DFT results

According to HSE06 hybrid DFT, Sr2CaWO6 (C2/m) (remark: doubtful) has a directionally averaged hole effective mass (harmonic mean) of 2.893 m_0.
At the r2SCAN meta-GGA level, tetragonal LiAg2SbS4 (I-4) shows a directionally averaged hole effective mass (harmonic mean) of 0.679 m_0.
At the DFT (PBEsol) level, Al5PSb4 (R3m) (remark: doubtful: the gap is so narrow that the bands may be inverted) shows a directionally averaged hole effective mass (harmonic mean) of 0.196 m_0.
At the r2SCAN meta-GGA level, trigonal Cs2RbI3 (P-3m1) shows a directionally averaged hole effective mass (harmonic mean) of 1.311 m_0.
At the LDA+U level, orthorhombic TaBiV2O10 (Amm2) shows a directionally averaged hole effective mass (harmonic mean) of 1.836 m_0.
At the r2SCAN meta-GGA level, orthorhombic aluminum arsenate (AlAsO4) (Cmmm) shows a directionally averaged hole effective mass (harmonic mean) of 1.269 m_0.
At the r2SCAN meta-GGA level, triclinic TlPS2Se2 (P1) (remark: doubtful) shows a directionally averaged hole effective mass (harmonic mean) of 0.697 m_0.
At the HSE06 hybrid DFT level, K2TeBr4I2 (I4/mmm) shows a directionally averaged hole effective mass (harmonic mean) of 1.049 m_0 and an ω_max(Γ) of the simulation cell of 190.5 cm^-1.